{"compound": "monoclinic Sc6Sn2SiTe3", "space_group": "C2/m, No. 12", "system": "at p = 0.5 GPa", "method": "HSEsol+SOC", "D(E) averaged from about 0.4 eV below to about 0.4 eV above E_F [states/eV per atom]": 0.174}
{"compound": "trigonal Ba3Sc2ZrO9", "space_group": "P-3m1, No. 164", "system": "(11-20) plane strained biaxially by +1.5%", "method": "r²SCAN", "D(E) averaged from about 0.4 eV below to about 0.4 eV above E_F [states/eV per atom]": 0.804, "energy relative to the unstrained structure [meV per atom]": 4.985, "mean in-plane stress σ_∥ (positive = tensile) [GPa]": 3.524}
{"compound": "cubic VSi", "space_group": "P2_13, No. 198", "method": "LAK", "D(E) averaged from about 0.4 eV below to about 0.4 eV above E_F [states/eV per atom]": 0.501}
{"compound": "HfRu2TiO8", "space_group": "Cmmm", "method": "LDA", "D(E) averaged from about 0.4 eV below to about 0.4 eV above E_F [states/eV per atom]": 0.558}